Computed values

Calculations on InRhEr₄ (#216) with DFT (r2SCAN) yield an Er 5d orbital occupancy per atom of 2.0, an Er 5d-band center vs. EF (occupied states) of -1.72 eV, a Rh 4d orbital occupancy per atom of 8.4, a Rh 4d-band center vs. EF (occupied states) of -2.81 eV, an In 5s orbital occupancy per atom of 1.1 and an In 5s-band center vs. EF (occupied states) of -5.90 eV.
With DFT (r2SCAN), we obtain for AgK₃F₆ (#14) a K 3p orbital occupancy per atom of 6.0, a DOS-weighted average of E − E_VBM over occupied K 3p states of -10.57 eV, an Ag 4d orbital occupancy per atom of 8.9, a DOS-weighted average of E − E_VBM over occupied Ag 4d states of -3.50 eV, a F 2p orbital occupancy per atom of 5.7 and a DOS-weighted average of E − E_VBM over occupied F 2p states of -2.13 eV.
Calculations on VNaCs₂O₄ (#11) with DFT (r2SCAN) yield a Cs 5p orbital occupancy per atom of 5.9, a DOS-weighted average of E − E_VBM over occupied Cs 5p states of -6.71 eV, a V 3d orbital occupancy per atom of 3.0, a DOS-weighted average of E − E_VBM over occupied V 3d states of -2.37 eV, an O 2p orbital occupancy per atom of 5.0 and a DOS-weighted average of E − E_VBM over occupied O 2p states of -1.33 eV.
With DFT (r2SCAN), we obtain for Al₄Mo₂Er (#139) an Er 5d orbital occupancy per atom of 2.3, an Er 5d-band center vs. EF (occupied states) of -2.53 eV, a Mo 4d orbital occupancy per atom of 5.4, a Mo 4d-band center vs. EF (occupied states) of -2.25 eV, an Al 3p orbital occupancy per atom of 2.2 and an Al 3p-band center vs. EF (occupied states) of -3.25 eV.
With r2SCAN+U, we obtain for MnNiAsO₆ (#163) an As 4p orbital occupancy per atom of 1.1, an As 4p-band center vs. EF (occupied states) of -5.91 eV, an O 2p orbital occupancy per atom of 4.9 and an O 2p-band center vs. EF (occupied states) of -3.27 eV.
Calculations on In₃Ag₂NiY₃ (#189) with DFT (r2SCAN) yield an Y 4d orbital occupancy per atom of 2.1, an Y 4d-band center vs. EF (occupied states) of -2.03 eV, a Ni 3d orbital occupancy per atom of 8.9, a Ni 3d-band center vs. EF (occupied states) of -1.54 eV, an Ag 4d orbital occupancy per atom of 9.7 and an Ag 4d-band center vs. EF (occupied states) of -5.41 eV.
With r2SCAN+rVV10, we obtain for SCl₇I (#14) a S 3p orbital occupancy per atom of 3.2, an I 5p orbital occupancy per atom of 3.9, a Cl 3p orbital occupancy per atom of 5.2 and a DOS-weighted average of E − E_VBM over occupied Cl 3p states of -2.49 eV.
With DFT (r2SCAN), we obtain for K6O(PO4)Cl (F-43m) a K 3p orbital occupancy per atom of 6.0, a DOS-weighted average of E − E_VBM over occupied K 3p states of -13.29 eV, a P 3p orbital occupancy per atom of 1.1, a DOS-weighted average of E − E_VBM over occupied P 3p states of -5.37 eV, an O 2p orbital occupancy per atom of 5.2 and a DOS-weighted average of E − E_VBM over occupied O 2p states of -2.39 eV.
Calculations on Zn₈Ag₃Y (#156) with DFT (r2SCAN) yield an Y 4d orbital occupancy per atom of 2.9, an Y 4d-band center vs. EF (occupied states) of -2.55 eV, an Ag 4d orbital occupancy per atom of 9.9, an Ag 4d-band center vs. EF (occupied states) of -5.15 eV, a Zn 3d orbital occupancy per atom of 10 and a Zn 3d-band center vs. EF (occupied states) of -7.96 eV.
Calculations on Ga₁₀Mg₂Ca (#69) with DFT (r2SCAN) yield a Ga 4s orbital occupancy per atom of 1.3, a Ga 4s-band center vs. EF (occupied states) of -5.66 eV, a Ga 4p orbital occupancy per atom of 2.1 and a Ga 4p-band center vs. EF (occupied states) of -3.86 eV.
With r2SCAN+U, we obtain for Co₄Ba₂O₇Cl (#2) an O 2p orbital occupancy per atom of 5.1 and an O 2p-band center vs. EF (occupied states) of -3.81 eV.
With r2SCAN+rVV10, we obtain for C6H18N4O6 (P21/c) a C 2p orbital occupancy per atom of 3.0, a DOS-weighted average of E − E_VBM over occupied C 2p states of -4.05 eV, a H 1s orbital occupancy per atom of 0.6, a DOS-weighted average of E − E_VBM over occupied H 1s states of -4.98 eV, an O 2p orbital occupancy per atom of 4.5 and a DOS-weighted average of E − E_VBM over occupied O 2p states of -2.81 eV.
Calculations on LaZn2Ga5 (Immm) with DFT (r2SCAN) yield a Ga 4s orbital occupancy per atom of 1.2, a Ga 4s-band center vs. EF (occupied states) of -6.45 eV, a Ga 4p orbital occupancy per atom of 2.3 and a Ga 4p-band center vs. EF (occupied states) of -4.03 eV.
With r2SCAN+rVV10, we obtain for C₇H₄N₃OTl (#14) a Tl 6s orbital occupancy per atom of 1.8, a DOS-weighted average of E − E_VBM over occupied Tl 6s states of -3.28 eV, a Tl 6p orbital occupancy per atom of 0.6, a DOS-weighted average of E − E_VBM over occupied Tl 6p states of -3.53 eV, a C 2p orbital occupancy per atom of 2.6 and a DOS-weighted average of E − E_VBM over occupied C 2p states of -5.30 eV.
With DFT (r2SCAN), we obtain for FeZrHfSi₂ (#12) a Hf 5d orbital occupancy per atom of 3.2, a Hf 5d-band center vs. EF (occupied states) of -2.18 eV, a Zr 4d orbital occupancy per atom of 3.2, a Zr 4d-band center vs. EF (occupied states) of -2.57 eV, a Fe 3d orbital occupancy per atom of 6.9 and a Fe 3d-band center vs. EF (occupied states) of -2.24 eV.
With DFT (r2SCAN), we obtain for nitinol (TiNi) (#157) a Ti 3d orbital occupancy per atom of 3.0, a Ti 3d-band center vs. EF (occupied states) of -2.09 eV, a Ni 3d orbital occupancy per atom of 8.8 and a Ni 3d-band center vs. EF (occupied states) of -2.46 eV.